GFN1-xTB (tight binding) predicts that ordered InP$_{0.5}$As$_{0.5}$ (No. 156) has a bulk modulus B$_{0}$ of 61 GPa.

DFT (PBE) gives the (010) surface of In$_{2}$ScAlN$_{4}$ (No. 8) (3.4 Å thick) a VBM depth below vacuum of 4.93 eV.

DFT (PBE) gives a neutral vacant Mg site (site 1 of 2) in Mg$_{2}$SnGeO$_{6}$ (No. 146) (vs. pure elements, 40 atoms/cell) an E$_{form}$ of 8.52 eV.

revPBE gives a (111) film of NiSi2 (about 12 Å thick, with Cu for the outermost Si) a calculated E$_{gap}$ of 0.00 eV.

DFT (PBEsol) gives a neutral Se vacancy in Se (P3121) (27-atom cell, from the pure elements) (remark: doubtful) an E$_{form}$ of 1.01 eV.

PET-OMat-S (machine-learned potential) gives In$_{3}$Al$_{2}$As$_{4}$Sb (No. 160) a V/N of 28.3 Å^3/atom.

DFT (PBEsol) predicts that HfZrW$_{2}$N$_{4}$O$_{4}$ (No. 1) has a mean bond length at the Zr site for 7-fold coordination of 2.164 Å.

DFT (PBEsol) predicts that Si at the Sb position (site 2 of 2) in a sheet of BiSb$_{3}$O$_{4}$Br$_{4}$ (1 out of 6) (remark: doubtful) has a net spin magnetisation per cell of 0.333 μB and a largest single-site spin moment (m$_{max}$) of 0.034 μB.

DFT (r2SCAN) gives Sb at the Si position in FeB-type TiSi (No. 62) (1 out of 16) a density of electronic states g(E) within roughly 0.4 eV on either side of the Fermi level of 0.401 states/eV per atom.

PBE0@PBE gives a freestanding sheet of Hf$_{3}$Se$_{5}$S (No. 157) (2-layer stack) an E$_{vac}$ − E$_{CBM}$ of 4.31 eV.

PET-MAD-S 1.6 (machine-learned potential) gives the (110) surface of B2 CsH (10.9 Å thick) an E$_{surf}$ of 0.18 J/m2.

HSEsol predicts that the (11$\bar{2}$0) surface of SnSi$_{2}$CGe$_{2}$ (No. 156) (3.8 Å thick) has a VBM depth below vacuum of 5.31 eV.